Computed values

According to PBEsol, rhombohedral As1 Ga3 In1 Sb3 (R3m, no. 160) (-1% [11-20] uniaxial strain) has a V/N of 28.3 Å^3/atom.